zinc-blende SiGe (F-43m), Sb on Si's site next to interstitial O, an ordered alloy, charge -1, Cs symmetry | RPBE at r2SCAN's lattice | average O–Si bond length (2 bonds of the defect O, 64-site supercell, single k-point) 1.772 angstrom